Q: What does r2SCAN give for rhombohedral InVO2 in R-3m?
A: The total magnetic moment per atom is 0.5 μB per atom.

Task: estimate the r2SCAN result for La2AsSe in P4/mmm.
Answer: formation energy -2.1 eV/atom